DFT results

Within r2SCAN+rVV10, a single Re adatom on free-standing monolayer h-BN with an H-terminated six-atom ring vacancy (6 rim atoms, one H each) (remark: this method missed its lab check; a lower state that displaces an atom of the sheet isn't counted) is found to have a lowest-energy-site energy with respect to bulk rhenium of 7.51 eV and an energy of the most strongly bound site measured from the adatom state on the pristine sheet of -0.23 eV. one Re atom on suspended single-layer 1T-SnS$_2$ with a closest-spaced pair of V_S, one per face was studied in r2SCAN+rVV10 (remark: this method missed its lab check; the top is a crossing of two electronic states), where its energy at the through-sheet saddle point with respect to bulk rhenium equals 3.58 eV and its energy relative to an adatom on the pristine sheet at the transition state for passing through equals 0.33 eV.